Simulation summary

| crystal | space group | case | method | result |
|---|---|---|---|---|
| NbVNi6 | C2/m, no. 12 | - | vdW-DF-C09 | electronic density of states near the Fermi level (within about 0.2 eV) 0.535 states/eV per atom |
| Ag7In3 | P3m1, no. 156 | -1.6% strain applied along the [0001] axis | PBE | electronic density of states near the Fermi level (within about 0.2 eV) 0.354 states/eV per atom |
| L10 NiZn | - | +2% biaxial strain parallel to (001) | WC | electronic density of states near the Fermi level (within about 0.2 eV) 0.348 states/eV per atom; mean magnitude of the group velocity on the Fermi surface 6.560 10⁵ m/s |
| Pt3PdSi4 | Pm, no. 6 | (100) biaxial strain, ε∥ = +2.4%, ε⊥ = 0 | PBE | electronic density of states near the Fermi level (within about 0.2 eV) 0.250 states/eV per atom; strain energy 20.04 meV/atom; ⟨σ∥⟩ (tension positive) 7.946 GPa |